Simulation summary

When the removal of one surface atom as GaBr3(g) on pristine GaN(10-10) after adsorption of 9.1 HBr/nm² (0.99 nm² cell) is calculated with RPBE//r²SCAN+rVV10 (remark: not checked against measurements; a rebuilt layer, which a real surface needn't reach; an upper bound), the energy cost of removal at the easiest site found, with any ligands abstracted from the surface is -0.24 eV.
We ran HSE06//r²SCAN+rVV10 on the removal of one surface atom as H2O(g) on restructured a-Ta₂O₅ with OH groups after adsorption of 3.1 HCl molecules per nm² (1.27 nm² cell) (remark: not checked against measurements; an upper bound; one patch of a glass that a learned potential made; the starting surface has a lower form) and found that its energy cost of removal at the easiest site found, with any ligands abstracted from the surface is 0.66 eV.
When the removal of one surface atom as SiF4(g) on SiO₂(0001) (α-quartz, 9.7 F per nm²) after adsorbing 2.8 HF per nm² (1.44 nm² cell) is calculated with HSE06//r²SCAN+rVV10 (remark: not checked against measurements; a rebuilt layer, which a real surface needn't reach; an upper bound), the energy cost of removal at the easiest site found, with any ligands abstracted from the surface is 2.29 eV.
When the removal of one surface atom as H2O(g) on rearranged configuration of clean monoclinic ZrO₂(001) after HF adsorption at 16.8 molecules/nm² (1.07 nm² cell) is calculated with RPBE//r²SCAN+rVV10 (remark: not checked against measurements; a rebuilt layer, which a real surface needn't reach; an upper bound), the energy cost of removal at the easiest site found, with any ligands abstracted from the surface is 0.58 eV.
When the removal of one surface atom as NbH(g) on initially bare NbN(100), after adsorbing 10.3 H per nm² (0.78 nm² cell) is calculated with r²SCAN+rVV10 (remark: not checked against measurements; a rebuilt layer, which a real surface needn't reach; an upper bound), the energy cost of removal at the easiest site found, with any ligands abstracted from the surface is 7.91 eV.
We ran rev-vdW-DF2//r²SCAN+rVV10 on the removal of one surface atom as CuBr(g) on initially bare Cu2O(111), after adsorbing 4.8 HBr per nm² (1.24 nm² cell) (remark: not checked against measurements; a rebuilt layer, which a real surface needn't reach; an upper bound) and found that its energy cost of removal at the easiest site found, with any ligands abstracted from the surface is 2.61 eV.
When the removal of one surface atom as TiF4(g) on fluorinated anatase TiO2(101), with 5.2 terminal F and 5.2 bridging F per nm², after replacing 2.6 O per nm² by 2 F each (1.16 nm² cell) is calculated with HSE06//r²SCAN+rVV10 (remark: not checked against measurements; a rebuilt layer, which a real surface needn't reach; an upper bound), the energy cost of removal at the easiest site found, with any ligands abstracted from the surface is 0.79 eV.
When the removal of one surface atom as Si(g) on initially bare 4H-SiC(11-20) after adsorption of 7.5 S per nm² (1.07 nm² cell) is calculated with rev-vdW-DF2//r²SCAN+rVV10 (remark: not checked against measurements; an upper bound), the energy cost of removal at the easiest site found, with any ligands abstracted from the surface is 7.87 eV.
When the removal of one surface atom as GaCl3(g) on initially bare amorphous InGaZnO4, after adsorbing 3.4 HCl per nm² (1.16 nm² cell) is calculated with HSE06//r²SCAN+rVV10 (remark: not checked against measurements; a rebuilt layer, which a real surface needn't reach; an upper bound; one patch of a glass that a learned potential made), the energy cost of removal at the easiest site found, with any ligands abstracted from the surface is 4.81 eV.
When the removal of one surface atom as H2O(g) on rearranged form of fluorinated α-Al2O3(1-102), with terminal F and bridging F, after adsorbing 4.9 HF per nm² (1.22 nm² cell) is calculated with HSE06//r²SCAN+rVV10 (remark: not checked against measurements; a rebuilt layer, which a real surface needn't reach; an upper bound), the energy cost of removal at the easiest site found, with any ligands abstracted from the surface is 1.83 eV.
We ran r²SCAN+rVV10 on the removal of one surface atom as SiI4(g) on H-terminated Si(110) (one H per top Si atom) with 7.2 H per nm² replaced by I (1.25 nm² cell) (remark: not checked against measurements; a rebuilt layer, which a real surface needn't reach; an upper bound) and found that its energy cost of removal at the easiest site found, with any ligands abstracted from the surface is 5.11 eV.
We ran rev-vdW-DF2//r²SCAN+rVV10 on the removal of one surface atom as LaF3(g) on initially bare hexagonal La₂O₃(0001) after adsorption of 7.5 HF per nm² (1.20 nm² cell) (remark: not checked against measurements; a rebuilt layer, which a real surface needn't reach; an upper bound) and found that its energy cost of removal at the easiest site found, with any ligands abstracted from the surface is 7.56 eV.